Simulation summary

We ran r2SCAN on Liᵢ in ordered Hf₀.₅Zr₀.₅O₂ (space group P2₁, #4) (atomically ordered alloy) (remark: this charge state isn't settled) and found that its net atomic charge of Li from Bader analysis, defect charge state -1 is 0.86 e.